compound; space group; case; theory; remark; result
TlInSe2O6F2; Pm, no. 6; -; SevenNet-l3i5 (machine-learned potential); -; atomic volume 16.5 A^3/atom
MnIrCoGe; F-43m, no. 216; at 12 GPa; PET-OMat-S (machine-learned potential); without LO-TO splitting; ω_max(Γ) 264 cm^-1